PBEsol predicts that TaRb$_3$SeTe$_3$ in No. 160 has a static dielectric constant κ of 9.
MS2 gives VKCs$_2$Cl$_6$ in No. 225 a calculated energy band gap of 0.0 eV.
MS2 predicts that PbSr$_5$Se$_6$ in No. 162 has an effective mass of electrons of 1.25 m_0.
PBEsol predicts that Pb$_3$InPd$_2$ in No. 42 has a formation energy per atom of -0.3 eV per atom.